With r2SCAN, we obtain for CsNaOs2O8 [P-3m1] a hole mass (in the ab plane) of 19 m_e.